First-principles data

[LAK on r2SCAN geometries] a-InGaZnO4 (cooling rate 3 K/ps), O atom (neighbours Ga at 1.88 Å (which has 4 O), In at 2.13 Å (6 O), In at 2.15 Å (5 O); 2.44 Å from the defect) at an O vacancy holding one H (charge +1; as H on metal; the missing O was bonded to 3 In and 1 Zn; nearest metals In at 2.1 Å, In at 2.1 Å, In at 2.5 Å, Zn at 2.7 Å and Ga at 3.1 Å) (remark: such values missed their lab check; a learned potential made the glass): ¹⁷O quadrupolar coupling constant C_Q = 4.87 MHz, EFG asymmetry parameter η = 0.66